Ga2Cu2MgCa [P-3m1] by r2SCAN meta-GGA => absorption of a small sphere in water (400 to 700 nm) 19 μm²/μm³, absorption of a small sphere in water (700 to 1350 nm) 2.8 μm²/μm³
C10H8CoN14 [C2/c] by r²SCAN+rVV10 => net moment 0.00 μB per atom
RbNaPbO3 [C2/c] by r2SCAN meta-GGA => theoretical band gap 1.60 eV
Au6Cu6Y [Immm] by r2SCAN meta-GGA => mean Bader basin volume (Y) 14.2 Å³, mean Bader basin volume (Cu) 11.5 Å³, mean Bader basin volume (Au) 19.9 Å³